Simulation summary

Compound, Symmetry, Functional, Result
HfSc2P, #63, r2SCAN, absorptive part of the interband relative permittivity at 0.5 eV 38; absorptive part of the interband relative permittivity at 0.75 eV 31; absorptive part of the interband relative permittivity at 1 eV 23; absorptive part of the interband relative permittivity at 1.25 eV 19; absorptive part of the interband relative permittivity at 1.5 eV 17; absorptive part of the interband relative permittivity at 2 eV 20
Co3Pu4Ce, #127, r2SCAN, Ce-5d N(EF) per eV per Ce atom 0.34; Ce-4f N(EF) per eV per Ce atom 0.59; Pu-6d N(EF) per eV per Pu atom 0.40; Pu-5f N(EF) per eV per Pu atom 1.07; Co-3d N(EF) per eV per Co atom 0.49